Compound & Functional & Remark & Barrier to pass through the sheet from its deepest site [eV] \\
\hline
one O atom on free-standing graphene with a divacancy whose 4 rim atoms each carry one H & HSE06-D3(BJ) on r2SCAN+rVV10 geometries & r2SCAN+rVV10 missed the one such barrier measured; only between two bound sites, not for getting free; a lower state that displaces an atom of the sheet isn't counted; partly strain, at r2SCAN+rVV10's lattice constant & 1.51 \\
one Sc atom on free-standing monolayer 1H-MoTe2 with O in place of one Te of the upper face & RPBE on r2SCAN+rVV10 geometries & not checked against measurements; the highest hop lies on one face, not in the crossing; at its deepest site the atom has taken the place of one Mo, which it pushed off & 2.83 \\